According to MACE-MPA-0 (machine-learned potential), Fe2CrO4 (Imma) has a B0 of 156 GPa.